First-principles data

DFT-PBEsol gives substitutional W on the Al site (WAl) in β-nickel monoaluminide (substituted fraction x = 1/16) a D(E) averaged from about 0.4 eV below to about 0.4 eV above EF of 0.531 states/eV per atom.

DFT (r2SCAN) gives tetragonal Ba₄AgIn(101) surface (P4/mmm, #123) (slab thickness = 7.9 Å) a workfunction of 2.37 eV.

r²SCAN+SOC gives substitutional N on the C site (N_{C}) (next to 3 Nb and 3 Ta) in rhombohedral VNb₂TaC₄ (R-3m, #166) (substituted fraction x = 1/16) a substitutional energy of -0.96 eV.

PET-MAD-S 1.6+D3(BJ) (machine-learned potential) gives tetragonal Hg₈SeTe₇ (P-42m, #111) a bulk modulus B0 of 42 GPa.

DFT (LDA) gives the (11-20) surface of PbCd2STe2 (P3m1) (11.7 Å film) an E_vac − E_VBM of 5.26 eV.

DFT (r2SCAN) gives substitutional Be on the Mg site (BeMg) (site 2 of 2) in monoclinic Mg₂Cd₃Zn₃S₈ (Pm, #6) (substituted fraction x = 1/4) an a-axis length of 6.421 Å, a lattice parameter b of 3.935 Å, a c of 13.83 Å, an average nearest-neighbor distance at the 4-coordinate dopant site of 2.189 Å and a relative change in mean atomic volume of -2.661 %.

HSEsol gives the (110) surface of Sn5Te6 (C2/m) (18.6 Å film) a D(E) averaged from about 0.2 eV below to about 0.2 eV above EF of 0.449 states/eV per atom.

DFT-PBEsol gives orthorhombic Ca₆Mg₅Al (Immm, #71) a Debye temperature (elastic) of 321.7 K.

HISS+SOC gives a (11-20) slab of rhombohedral lithium niobite (LiNbO₂) (R3m, #160) (slab thickness = 8.7 Å) a theoretical bandgap energy of 1.15 eV.

DFT-PBEsol gives cubic MnFeNiGa(110) surface (F-43m, #216) (slab thickness = 8.0 Å) (remark: doubtful) a net magnetic moment μ of 0.68 μ_B/atom.

DFT (r2SCAN) predicts that substitutional C on the S site (CS) in rock-salt scandium monosulfide (Fm-3m, #225) (substituted fraction x = 1/16) has a substitutional energy of 1.84 eV.

DFT (r2SCAN) gives substitutional B on the C site (BC) (site 2 of 5) in orthorhombic Zr₂Ta₂MoC₅ (Imm2, #44) (substituted fraction x = 1/15) a substitutional energy of 0.10 eV.

DFT-PBEsol predicts that LiBa2AlS4 (P21/m) has a bulk modulus B0 of 47 GPa.

DFT (r2SCAN) gives hexagonal Hf₂Mn₃Fe(10-10) surface (P6₃/mmc, #194) (slab thickness = 8.3 Å) (remark: doubtful) a mean nearest-neighbor separation of 2.617 Å, a slab thickness d between the centres of the outermost atoms of 7.385 Å and a smallest interatomic separation of 2.492 Å.

hybrid DFT (HSE06) gives Pt substituting for Ge in α-GeSe (Pnma) (25% Pt) a theoretical electronic gap between occupied and empty levels of 0.000 eV.

hybrid DFT (HSE06) predicts that tetragonal CrNbCN (P4/mmm, #123) has a D(E) averaged from about 0.4 eV below to about 0.4 eV above EF of 0.279 states/eV per atom and a maximum atom-resolved spin moment of 2.720 μ_B.